1. beta-MgAgSb, +1.5% (100) biaxial strain: DFT-r2SCAN lattice constant c 6.990 Å, density 6.219 g/cm³, mean distance to the nearest neighbour 2.913 Å, shortest distance from Ag to its first shell of neighbours 2.925 Å, longest distance from Ag to its first shell of neighbours 3.115 Å, strain normal to the (100) plane -1.128 %
2. ScAlN2 in Pmc21: DFT (LDA) theoretical smallest direct gap 2.236 eV